DFT results

r²SCAN predicts that O-site N near the a-HfO₂/a-In₂O₃ interface (at a depth of 2.3 Å in amorphous In₂O₃ from interface 1) (remark: one site in one model; one charge is only metastable; the glass itself may hold the carrier; includes a wider rearrangement of the stack; its depth differs with its charge; the same calculation in HSE06 missed its lab check) has an ε(+6/+5) − E_VBM, a-In₂O₃ of -0.17 eV.